First-principles data

- monoclinic Cd₃SSeTe in Cc: Stillinger-Weber (force field) (remark: without LO-TO splitting) maximum zone-center phonon frequency (no LO-TO splitting) 349 cm-1
- NiAs-type AuSn, Zr at the Sn position, 1 in 16: v2-sregTM density of states N(E) averaged over approximately EF ± 0.4 eV 0.425 states/eV per atom
- MgV4S8 in F-43m, (001) surface, 14.6 Å film: r²SCAN surface energy σ 0.32 J/m2
- tetragonal Au₂Cu₂Sn in P4/mbm: r²SCAN unit-cell edge length a 6.989 Å, unit-cell parameter c 3.361 Å